| compound | symmetry | case | theory | calculated energy band gap [eV] | observed |
|---|---|---|---|---|---|
| Be5Ti | P6/mmm | on the lattice of Be5Hf | HISS | 0.00 | - |
| Zn₂Ga₃AlO₈ | R3̄m | -1.5% biaxial strain in the (0001) plane | DFT-PBEsol | 2.89 | - |
| SrHg₂Mg₂ | I4/mmm | - | DFT-HSE06 | 0.00 | - |
| Sr2PbO4-type Cd₂SnO₄ | - | - | DFT-HSE06 | 2.09 | - |
| Sc₂InGaN₄ | P3m1 | +1.6% uniaxial strain along [0001] | DFT-HSE06 | 2.42 | - |
| Mg₂HfTiO₆ | R3 | - | HISS | 6.31 | - |
| BaLaNi2Sb2 | P-3m1 | - | DFT-HSE06 | 0.00 | - |
| CrIn2SbO8 | Cmmm | - | M06-SX | 1.66 | - |
| wurtzite ZnO | P63mc | +5.4% shear strain between [1-100] and [11-20] | r2SCANh | 2.05 | unstrained ZnO (P63mc): band gap = 3.2 eV (bulk) |
| AgMg2GaO4 | I-42m | +2.25% shear strain between [001] and [100] | DD-PBE0 | 3.35 | - |
| ZrNi₆Al | P4/mmm | - | WC | 0.00 | - |
| Sn₅GeSi₄C₂ | Cm | +2% biaxial strain in the (001) plane | DFT-r2SCAN | 0.00 | - |
| antiperovskite Lu3AlC | Pm-3m | - | HISS | 0.00 | - |
| Nb3Mo3AgAl | Pmm2 | - | HISS | 0.00 | - |
| ZnGa₃N₄ | P4̄3m | - | DFT-HSE06 | 0.00 | - |
| NaHSe | P2₁/m | - | CAM-B3LYP | 6.27 | - |
| MgVO₂ | C2/m | -1% uniaxial strain along [100] | PBEsol+DMFT | 2.38 | - |
| SrHgIn₂Ge | I4mm | - | DFT-HSE06 | 0.00 | - |
| CaCdAsH | P6₃mc | - | DFT-HSE06 | 1.89 | - |
| Cd₃N₂ | R3̄c | - | DFT-r2SCAN | 0.00 | - |
| HfPtRhIn | F-43m | - | PBEsol+DMFT | 0.00 | - |
| Cs₄Hg₂PAs | P6̄m2 | - | HSEsol | 0.00 | - |
| anticotunnite Li₂S | - | -1% biaxial strain in the (100) plane | DD-r2SCANH | 5.96 | - |
| PbSe2 | I4/mcm | - | LC-ωPBE | 4.47 | - |